Calculated properties

monoclinic Mo3ReS5Se3 (No. 6), +1.5% biaxial strain in the (001) plane by PBE+D3(BJ) → density of states within about 0.4 eV of the Fermi level 0.292 states/eV per atom, energy relative to the unstrained cell 5.186 meV/atom, mean in-plane stress, positive in tension 3.186 GPa
tetragonal V2Zr (No. 139), on the lattice of ZrTa2 by DFT (PBEsol) → density of states within about 0.2 eV of the Fermi level 1.400 states/eV per atom
α-O3W (No. 130) by r2SCAN meta-GGA → energy relative to the P21/c structure 5.18 meV/atom
HfTiO4 (Pc), -0.5% uniaxial strain along [100] by DFT (PBE) → calculated band gap 2.8 eV [measured: HfTiO4 (orthorhombic, Pbcn): optical gap = 3.42 eV (film, as deposited, indirect allowed transition, XPS Hf:Ti 0.48:0.52, optical absorption)]